DFT results

SiO₂(101) (α-cristobalite, 4.9 single silanols/nm²), band of the Mo-Cl stretch of Cl bonded to Mo (mixed with the Mo-S stretch of SH bonded to Mo; one mode per cell) at the reacting site after the step O-MoOCl3* + H2S → O-MoOCl2(SH)* + HCl (earlier: MoOCl4 binds at O-H and loses Cl as HCl), cell area 1.6 nm²
functional: r²SCAN+rVV10
remark: not checked against measurements; the product may have lower forms; less sure, as it couples to atoms that were held
IR band intensity per simulation cell (electric field along the surface normal): 0.4 km/mol

3R-molybdenum(IV) sulfide, Ruᵢ defect
functional: DD-RSH-CAM
remark: a lower state may be missing; less sure for a partly filled d or f shell; a charge may not be stable; this method missed its lab check
trap depth Ec − Et (0/-): 0.17 eV

bulk Y2O3 (Ia-3), etch reaction 1/2 Y2O3(s) + 3 CH3SH(g) → Y(SCH3)3(g) + 1.5 H2O(g)
functional: HSE06-D3(BJ)//r²SCAN+rVV10
remark: only r2SCAN+rVV10 has a lab check's verdict
overall reaction energy per removed atom: 3.77 eV

Al(dmap)Cl adsorbed on Al/Cu-terminated θ-CuAl2(101), dmap: 1-dimethylamino-2-propoxide
functional: r²SCAN+rVV10//rev-vdW-DF2
remark: the same calculation in rev-vdW-DF2 missed its lab check
formation energy relative to Al(s), CH₄(g), H₂O(g), NH₃(g), HCl(g) and H₂(g): 0.38 eV

NH₃-aided breaking of the Si-H bond of Si(OH)₃-H by H2O under aqueous conditions, associative pathway, 3 additional explicit waters, etchant concentration 1 mol/L
functional: LC-ωPBE-D3(BJ)/SMD//B3LYP-D4
remark: this method missed its lab check
Δ‡G at 25 °C (greatest increase from the reactants or any preceding local minimum): 78.3 kJ mol⁻¹
log10 of the pseudo-first-order Eyring rate constant per bond in s⁻¹ at 25 °C and 1 mol/L etchant: -0.9

elementary step SiCl₄(ads) → SiCl₃(ads) + Cl(ads) on Ni-terminated δ-Ni₂Si(100) (cell axes b < a < c) at Ni precoverage of 22.9 nm⁻², surface cell area 1.05 nm²
functional: harmonic transition-state theory on RPBE//rev-vdW-DF2
remark: the saddle is mainly another motion than the bond's breaking; may be too fast, as any rise to the separated fragments isn't counted; further bonds break past the saddle
log10 of the fraction of gas-phase collisions with the surface that lead to reaction at 300 °C: -7.6

single Cu adatom on the Al_0.75Mn_0.25 top layer of Al(111)
functional: transition-state theory on PBEsol
remark: not checked against measurements; the adatom is metastable, as it's lower once it enters or rearranges the surface; the adatom is partly embedded, or the surface buckles under it; the added element's arrangement is assumed
per-path rate constant for hopping in the lowest-barrier direction at 25 °C: 2.6e-06 s⁻¹
per-path rate constant for hopping in the lowest-barrier direction at 100 °C: 0.012 s⁻¹
per-path rate constant for hopping in the lowest-barrier direction at 250 °C: 190 s⁻¹
per-path rate constant for hopping in the lowest-barrier direction at 400 °C: 41000 s⁻¹

WS2, recoiling S atom, 2H polytype, bonded to 3 W, 150-atom cell at 0 K, at r2SCAN+rVV10's lattice, kicked along [-1 0.04 0.96 0.42], 4° from pointing at a bonded neighbour, on a line that passes 0.2 Å from the W atom 2.4 Å ahead, one trajectory after a recoil of 17.2 eV
functional: r²SCAN molecular dynamics
E_kin of the PKA at 39.36 fs: 6.68 eV
E_kin of the PKA at 58.39 fs: 2.88 eV
E_kin of the PKA at 87.58 fs: 0.62 eV
E_kin of the PKA at 135.36 fs: 0.73 eV
E_kin of the PKA at 196.19 fs: 0.60 eV
E_kin of the PKA at 297.05 fs: 0.04 eV